DFT results

RPBE on rescaled rev-vdW-DF2 geometries gives the Ge_Co defect 0.9 Å beneath the Co/Si-terminated (100) surface of CoSi (Ge does not stay on-site when relaxed) (remark: the same calculation in rev-vdW-DF2 missed its lab check on pure metals) a segregation energy relative to the equivalent site 4.3 Å below the surface (negative if this site is favored) of -2.75 eV. r²SCAN predicts that Ti replacing In at the I1 fault, (0001) plane, in hexagonal InN (P63mc, #186) (charge state +1) (remark: not checked against measurements) has a dopant segregation energy at the site closest to the fault plane, taken from the side of the polar fault with the lower dopant energy, negative values meaning segregation is favored of 0.049 eV and a minimum segregation energy over sites near the planar fault, for the side of the polar fault on which the defect has the lower energy, negative if bound to the fault of 0.004 eV.